{"formula": "Al2GeS", "sg": "I-42d, #122", "xc": "derived from AMSET without the carriers' screening of phonons (r2SCAN's bands fitted to HSE06's, with spin-orbit coupling), and from the phonons' Boltzmann equation (r2SCAN)", "peak p-type ZT at 600 K with the lattice thermal conductivity scaled from 300 K": 0.221}
{"formula": "breyite (CaSiO3)", "xc": "HSE06", "calculated E_g (direct) [eV]": 6.59}
{"formula": "Cu2PS4", "sg": "I-4", "xc": "r2SCAN", "heat of formation [eV/atom]": -0.3}
{"formula": "Cu2MnSiS4", "sg": "I-4", "case": "(101) surface", "xc": "r2SCAN", "remark": "may be polar", "surface energy [J/m^2]": 0.6}